With r²SCAN, we obtain for Mo$_2$RuB$_2$ (No. 58) a ρ of 9.48 g/cm³, an energy above the convex hull of competing phases of 15 meV per atom, a cohesive energy of 6.38 eV atom⁻¹ and a N(E$_F$) of 0.64 per eV per atom. Calculations on TmBi2O4Br (P4/mmm) with r²SCAN yield a ρ of 8.87 g/cm³ and an energy above the convex hull of competing phases of -59 meV per atom. Calculations on BaSr$_3$Zr$_4$O$_{12}$ (No. 6) with r²SCAN yield a ρ of 5.62 g/cm³, an energy above the convex hull of competing phases of 9 meV per atom and a cohesive energy of 6.80 eV atom⁻¹. With r²SCAN, we obtain for Sc$_2$Mg$_2$Ru (No. 139) a ρ of 3.86 g/cm³, an energy above the convex hull of competing phases of -7 meV per atom, a cohesive energy of 3.90 eV atom⁻¹ and a N(E$_F$) of 0.45 per eV per atom.